Calculated properties

carbon-doped c-BN (F-43m) (C on 3.12% of N sites, 2.7×10²¹ C atoms per cm³), neutral dopant in a -43m configuration, repeated periodically, cell clamped at the dopant-free r2SCAN lattice, SO coupling ignored
functional: r²SCAN
remark: not checked against measurements; another form is close in energy, and other methods may prefer it
ratio of doped to pristine band group velocity at the Fermi level, with supercell folding corrected for: 0.93
unfolded spectral weight at the Fermi level: 72 %
projection of the band onto C atoms at the Fermi surface: 14 %
fraction of the band on the replaced host atom prior to doping, at the Fermi surface: 2.6 %

HfS2 (P-3m1) with Re on 2.08% of the Hf sites (3.1×10²⁰ cm⁻³), bulk layered crystal, periodic array of neutral dopants, at the undoped r2SCAN+rVV10 lattice, no spin-orbit coupling
functional: LAK on r2SCAN+rVV10 geometries
remark: not checked against measurements
v_doped/v_undoped (conduction band velocity, supercell folding corrected, at the filling level for one electron per dopant): 0.95
spectral weight retained by the unfolded CB at the energy that one electron per dopant would fill it to: 73 %
fraction of conduction-band weight on rhenium at the level one electron per dopant would fill to: 13 %
projected weight of the undoped conduction band on the atom to be replaced, at the level one electron per dopant would reach: 1.7 %

4H-SiC (P63mc) with a substitutional Pb concentration of 1.3×10²¹/cm³ (2.78% of Si lattice sites), neutral dopant in a periodic supercell, hexagonal site with 4 C neighbors, undoped r2SCAN lattice parameters, 3m site symmetry, without SOC
functional: r²SCAN
remark: not checked against measurements; another form is close in energy, and other methods may prefer it
v_doped/v_undoped (conduction band velocity, supercell folding corrected, at the filling level for one electron per dopant): 0.99
spectral weight retained by the unfolded CB at the energy that one electron per dopant would fill it to: 91 %
fraction of conduction-band weight on lead at the level one electron per dopant would fill to: 1.9 %
projected weight of the undoped conduction band on the atom to be replaced, at the level one electron per dopant would reach: 1.9 %

P63mc phase of GaN incorporating 1.2×10²¹ Bi atoms per cm³ in place of 2.78% of its N atoms, neutral dopants arranged periodically, fixed undoped r2SCAN cell, without spin-orbit interaction
functional: LAK on r2SCAN geometries
remark: not checked against measurements
v_doped/v_undoped (conduction band velocity, supercell folding corrected, at the filling level for one electron per dopant): 0.98
spectral weight retained by the unfolded CB at the energy that one electron per dopant would fill it to: 87 %
fraction of conduction-band weight on bismuth at the level one electron per dopant would fill to: 0.9 %
projected weight of the undoped conduction band on the atom to be replaced, at the level one electron per dopant would reach: 1.7 %

heavily silicon-doped BP (F-43m, 2.7×10²¹ dopant atoms/cm³ on 6.25% of the phosphorus sites), neutral dopants arranged periodically, fixed undoped r2SCAN cell, without spin-orbit interaction
functional: r²SCAN
remark: not checked against measurements
ratio of doped to pristine band group velocity at the Fermi level, with supercell folding corrected for: 0.97
unfolded spectral weight at the Fermi level: 82 %
projection of the band onto Si atoms at the Fermi surface: 7.3 %
fraction of the band on the replaced host atom prior to doping, at the Fermi surface: 3.6 %

R3m InGaZnO4 with 11.1% of the In atoms replaced by Sc (1.4×10²¹ cm⁻³), non-SOC calculation, crystal with distinct Ga and Zn layers, ordered array of charge-neutral dopants, undoped lattice constants from r2SCAN
functional: HSE06 on r2SCAN geometries
remark: not checked against measurements
v_doped/v_undoped (conduction band velocity, supercell folding corrected, at the filling level for one electron per dopant): 0.98
spectral weight retained by the unfolded CB at the energy that one electron per dopant would fill it to: 97 %
fraction of conduction-band weight on scandium at the level one electron per dopant would fill to: 0.8 %
projected weight of the undoped conduction band on the atom to be replaced, at the level one electron per dopant would reach: 2.9 %